compound; symmetry; functional; result; observed
MgO₆Sr₂W; #12; r2SCAN; "decomposition energy per O₂ released 8.23 eV per molecule; mass loss as O₂ in the first decomposition step 10.0 %"; -
Cl₈ISSb; #12; r2SCAN+D4; volume 29.1 Å3/atom; -
Mg₃Nd; #194; PBE; "elastic shear modulus 15 GPa; Young modulus 41 GPa"; -
BH₆Sc; #50; r2SCAN+rVV10; "density 1.80 g cm⁻³; ΔE vs. competing phases 32 meV/atom; energy of cohesion 3.42 eV per atom; electronic DOS g(EF) 0.03 per eV per atom"; -
K₂NbO₆Ru; #74; r2SCAN; formation enthalpy -2.04 eV per atom; -
Cl₂CuF₂K₂; #64; r2SCAN+rVV10; formation enthalpy -2.17 eV per atom; -
NiP₂Rb₂; #63; PBE; formation enthalpy -0.46 eV per atom; -
MnO₄S; #141; PBE; total magnetic moment per atom 0.00 Bohr magnetons per atom; -
BaCd₂P₂; #164; r2SCAN; volume 25.8 Å3/atom; -
ordered Mg₀.₅Cd₀.₅Se; #156; HSEsol; total magnetic moment per atom 0.00 Bohr magnetons per atom; -
CuMn₃RbS₄; #10; r2SCAN; total magnetic moment per atom 0.00 Bohr magnetons per atom; -
L12 AlFe₃; #221; PBE; total magnetic moment per atom 1.72 Bohr magnetons per atom; AlFe3 (Fm-3m): saturation moment per atom = 1.3 μB
O₄Rb₂Ru; #62; r2SCAN; volume 19.9 Å3/atom; -
F₆GeLi₂; #162; HSE06; computed band gap 9.02 eV; -
Ir₂LuTa; #225; r2SCAN; formation enthalpy -0.59 eV per atom; -
F₂HgO₄Zr₂; #44; r2SCANh; formation enthalpy -3.08 eV per atom; -